{"formula": "InGaSeTe", "case": "neutral selenium-on-tellurium antisite (Se_Te) in a sheet, 36-atom host supercell, chemical potentials taken from the elemental phases", "xc": "BLYP", "remark": "doubtful: it includes the strain energy of another functional's geometry", "defect formation energy [eV]": -0.8}
{"formula": "SnGe2O6", "sg": "C2, no. 5", "xc": "SevenNet-l3i5+D3(BJ) (machine-learned potential)", "VRH shear modulus G [GPa]": 15.06, "Young's modulus (Voigt–Reuss–Hill average) [GPa]": 39.11, "frequency of the highest optical mode at Γ in the computed cell [cm-1]": 834.9, "formation energy referenced to the P3221 phases of GeO2 and SnO2 [meV/atom]": -7.701, "Poisson's ratio (Voigt–Reuss–Hill average)": 0.299, "longitudinal acoustic velocity (polycrystalline average) [km s⁻¹]": 3.408}